Calculated properties

Calculations on Heusler LiPd2Ga in Fm-3m with r²SCAN yield a mass density of 8.90 g/cm^3, an E_coh per atom of 3.85 eV per atom and a total density of states (TDOS) at EF of 0.441 per eV per atom.
Calculations on CaGaSnN3 in R3m with r²SCAN yield a mass density of 5.95 g/cm^3, a decomposition energy (negative if stable) of 48 meV per atom and an E_coh per atom of 4.33 eV per atom.
Calculations on Tl₃(BH₄)Br₂ in Cmcm, no. 63 with r2SCAN+rVV10 yield a mass density of 6.43 g/cm^3, a decomposition energy (negative if stable) of 14 meV per atom and an E_coh per atom of 2.98 eV per atom.
Calculations on Ba₂SnSbO₆ in Fm-3m, no. 225 with r²SCAN yield a mass density of 6.90 g/cm^3, an E_coh per atom of 5.00 eV per atom and a total density of states (TDOS) at EF of 0.081 per eV per atom.
With r²SCAN, we obtain for Hf₂Cd in I4/mmm, no. 139 a mass density of 12.00 g/cm^3, a decomposition energy (negative if stable) of -17 meV per atom, an E_coh per atom of 4.69 eV per atom and a total density of states (TDOS) at EF of 0.78 per eV per atom.
With r²SCAN, we obtain for La₂ZnO₄ in I4/mmm, no. 139 a mass density of 6.99 g/cm^3 and an E_coh per atom of 5.98 eV per atom.
With r²SCAN, we obtain for NaCu₂O₃ in Cmmm, no. 65 a mass density of 4.67 g/cm^3, a decomposition energy (negative if stable) of 97 meV per atom and an E_coh per atom of 3.83 eV per atom.
Calculations on Lu3GaZr2F20 in P1 with r²SCAN yield a mass density of 4.64 g/cm^3, a decomposition energy (negative if stable) of 50 meV per atom and an E_coh per atom of 5.70 eV per atom.
With r²SCAN, we obtain for RbHTe in P-3m1, no. 164 a mass density of 3.28 g/cm^3 and an E_coh per atom of 2.40 eV per atom.
With r²SCAN, we obtain for NaBa2MnH6 in Fm-3m (no spin) a mass density of 4.61 g/cm^3 and an E_coh per atom of 2.64 eV per atom.
Calculations on Tl2SeO3 in P-3 with r2SCAN+rVV10 yield a mass density of 7.43 g/cm^3 and an E_coh per atom of 3.56 eV per atom.
Calculations on ScNbB4 in Cmcm with r²SCAN yield a mass density of 5.30 g/cm^3, a decomposition energy (negative if stable) of -41 meV per atom, an E_coh per atom of 6.84 eV per atom and a total density of states (TDOS) at EF of 0.07 per eV per atom.
When MnTiO3 (R-3) is measured, the density is 4.54 g/cm³ (298 K). Calculations on MnTiO₃-I with r2SCAN+U yield a mass density of 4.59 g/cm^3.
When WTe2 (orthorhombic, Pmn21) is measured, the density is 9.49 g/cm³. With r2SCAN+rVV10, we obtain for 2H-WTe₂ a mass density of 9.46 g/cm^3, a decomposition energy (negative if stable) of 31 meV per atom and an E_coh per atom of 4.55 eV per atom.
With r2SCAN+U, we obtain for CoPtO2 in R-3m a mass density of 11.57 g/cm^3, a decomposition energy (negative if stable) of -46 meV per atom and a total density of states (TDOS) at EF of 0.09 per eV per atom.
With r²SCAN, we obtain for HfZrN₂Se in P-3m1, no. 164 a mass density of 8.27 g/cm^3, a decomposition energy (negative if stable) of 1 meV per atom and an E_coh per atom of 6.72 eV per atom.